According to GGA-PBE, RbZn4As3 (space group P4/mmm, tetragonal) has a lowest ω_opt(Γ) (< 0 if imaginary) of 24.03 cm-1. According to GGA-PBE, ScRe2SiC (space group Cmcm, orthorhombic) has a lowest ω_opt(Γ) (< 0 if imaginary) of 54.94 cm-1. According to GGA-PBEsol, HgPb2TeO6 (space group Fm-3m) has a lowest ω_opt(Γ) (< 0 if imaginary) of -220.5 cm-1. According to PET-OMat-S (machine-learned potential), ordered Sn0.5Ge0.5Te (space group P4/mmm, tetragonal) ((100) plane strained biaxially by +1%) has a lowest ω_opt(Γ) (< 0 if imaginary) of -107.8 cm-1. At the SevenNet-0 (machine-learned potential) level, a two-dimensional crystal of GeBiSbS4 shows a lowest ω_opt(Γ) (< 0 if imaginary) of 18.38 cm-1. At the GGA-PBEsol level, gallium (space group Cmce, orthorhombic) shows a lowest ω_opt(Γ) (< 0 if imaginary) of 74.08 cm-1. At the RPBE level, ordered Mg0.75Zn0.25S (space group Pm-3m, cubic) shows a lowest ω_opt(Γ) (< 0 if imaginary) of 21.94 cm-1. According to GGA-PBEsol, Pt2Si (space group I4/mmm) has a lowest ω_opt(Γ) (< 0 if imaginary) of 137.6 cm-1. At the rigid-ion Morse (force field) level, zirconium germanate (space group P2_12_12, orthorhombic) shows a lowest ω_opt(Γ) (< 0 if imaginary) of 95.89 cm-1. At the GGA-PBEsol level, yttria (space group R-3c, rhombohedral) shows a lowest ω_opt(Γ) (< 0 if imaginary) of 151.8 cm-1, an orientationally averaged electronic relative permittivity εr,∞ of 4.221, a long-wavelength index of refraction (isotropic average) of 2.054 and an optical birefringence (extraordinary minus ordinary) of -0.058. In the lab, Y2O3 (Ia-3) shows an electronic permittivity of 3.7 (square of refractive index) and a refractive index of 1.9 (infrared). According to MACE-MPA-0+D3(BJ) (machine-learned potential), Mg5Zn2O7 (space group C2/m, monoclinic) has a lowest ω_opt(Γ) (< 0 if imaginary) of 128.4 cm-1. According to MACE-MPA-0 (machine-learned potential), cubic perovskite lanthanum gallate (at 2 GPa) has a lowest ω_opt(Γ) (< 0 if imaginary) of 54.81 cm-1. According to PET-OMat-S+D3(BJ) (machine-learned potential), ordered WSe1.5Te0.5 (space group P2_1/m, monoclinic) has a lowest ω_opt(Γ) (< 0 if imaginary) of 19.90 cm-1. At the PET-OMAD-S (machine-learned potential) level, InP2N3 (space group Cm, monoclinic) shows a lowest ω_opt(Γ) (< 0 if imaginary) of 148.0 cm-1. At the GGA-PBEsol level, cubic double perovskite BYNO shows a lowest ω_opt(Γ) (< 0 if imaginary) of -103.2 cm-1. According to PBE+D3, AgNaF2 (space group R-3m, rhombohedral) (remark: doubtful) has a lowest ω_opt(Γ) (< 0 if imaginary) of 80.72 cm-1. According to GGA-PBEsol, Cr3GaO (space group Pm-3m, cubic) (at 15 GPa) has a lowest ω_opt(Γ) (< 0 if imaginary) of 76.69 cm-1. According to MACE-MPA-0 (machine-learned potential), Li4CaSe2I2 (space group P4/mmm) has a lowest ω_opt(Γ) (< 0 if imaginary) of 36.83 cm-1. At the GGA-PBEsol level, niobium iron antimonide half-Heusler (under +6.75% shear between [001] and [110]) shows a lowest ω_opt(Γ) (< 0 if imaginary) of 206.8 cm-1. At the r²SCAN level, GaSb2 (space group Pa-3, cubic) shows a lowest ω_opt(Γ) (< 0 if imaginary) of 34.84 cm-1. At the GGA-PBEsol level, ordered Sc0.5In0.5N (space group P4/mmm, tetragonal) shows a lowest ω_opt(Γ) (< 0 if imaginary) of 151.0 cm-1. According to GGA-PBEsol, a two-dimensional crystal of zirconium monochloride has a lowest ω_opt(Γ) (< 0 if imaginary) of 78.89 cm-1. At the PET-OMat-S (machine-learned potential) level, PtPdSi2 (space group P2_1/m, monoclinic) (ε_biax = -3% in the (010) plane, all other strains zero) shows a lowest ω_opt(Γ) (< 0 if imaginary) of 57.53 cm-1. According to PET-OMAD-S+D3(BJ) (machine-learned potential), ordered In0.5Ga0.5Se (space group P-3m1, trigonal) ((0001) plane strained biaxially by +2.4%) has a lowest ω_opt(Γ) (< 0 if imaginary) of 22.36 cm-1.